Simulation summary

Formula  Space group  expt.  Theory  Remark  Result
In3 N2 Y9  P-3m1  -  r²SCAN+rVV10  the magnetic order is undecided  magnetic moment 0.13 μB/atom
GaAs (gallium(III) arsenide)  I4/mmm  GaAs (F-43m): formation enthalpy = -17 kcal/mol, or -0.369 eV/atom (298 K)  r²SCAN+rVV10  -  formation enthalpy 0.00 eV atom⁻¹